First-principles data

r2SCAN run on chalcopyrite ZnSnAs2 [I-42d] finished: shear modulus (Hill average) = 36.30 GPa, Young's modulus (Hill average) = 91.28 GPa, elastic constant C11 = 94.29 GPa, elastic constant C12 = 46.82 GPa, elastic constant C13 = 46.30 GPa; vs experiment: Young's modulus 98 GPa
PET-OMat-S (machine-learned potential) run on PbCdTe₂ [P3m1, no. 156] finished: elastic constant C11 = 33.90 GPa, elastic constant C12 = 19.03 GPa, elastic constant C13 = 20.32 GPa, elastic constant C33 = 40.04 GPa, elastic constant C44 = -3.72 GPa